r2SCAN+rVV10 run on fluorinated β-Ga2O3(010) with 11.6 F/nm², top Ga atom (originally bonded to 3 F and 2 O) carrying 1 PEt3, surface unit cell of 1.37 nm² (remark: the surface is metastable, as it has a lower form) finished: Bader charge of the Ga atom = 1.79 e, Σq_Bader over the ligands = 0.55 e, Ga atom outward displacement = 0.21 Å, shortest gallium–surface bond length = 1.86 Å, no. of Ga-surface bonds left = 4